Computed values

Formula	Symmetry	System	Method	Remark	Result
Si	Fd-3m, no. 227	interstitial copper at a coherent (111) twin boundary, charge state +1, relative to its most stable bulk site	HSE06 on r2SCAN geometries (VASP)	not checked against measurements	segregation energy at a site with 4 silicon neighbours, 2.8 Å from the fault centre -0.023 eV
gaseous CoCl(CO)3	-	name: tricarbonylchlorocobalt	ωB97M-V//ωB97X-D3(BJ)	a ground state's spin is unsure	positive-ion energy change on relaxing from the neutral's geometry -0.60 eV
pristine (001) facet of monoclinic-phase WO3	-	ordered monolayer of the phosphonic acid C2H7O3P (R-PO(OH)2 → RPO3H* + H*, R = ethyl, H* on a surface anion)	BEEF-vdW on rev-vdW-DF2 geometries	not checked against measurements; a small difference, which magnifies errors; at one density or more, protons moved, so the layer isn't quite the equation's product	ΔE_rxn per additional molecule for a coverage change from 1.84 to 3.69 nm⁻² (exothermic if negative) -1.3 eV
aqueous-phase reaction of SiH3–OSiH3 (HSQ cluster model) with HF plus H3O⁺ that breaks the Si–O bond	-	3 extra explicit H2O, [preassociated etchant] = 1 M, associative mechanism	ωB97M-V/SMD//B3LYP-D4	this method missed its lab check; no saddle was found, so a constrained structure stands in for it	Gibbs free energy change from the isolated reactants to transition state 3 (silicon–oxygen bond scission) at 25 °C 29.0 kJ/mol